DFT (r2SCAN) run on HfPdAuIn (F4̄3m) finished: net moment = 0.0 μB per atom